With r²SCAN+rVV10, we obtain for Sc2Ge2Te5 (P-3m1) ((11-20) in-plane biaxial strain of -0.5%) (remark: doubtful) an average electron effective mass of 0.49 m_e.
With DFT (PBEsol), we obtain for Ge2Si3 (C2/m) an average electron effective mass of 0.25 m_e.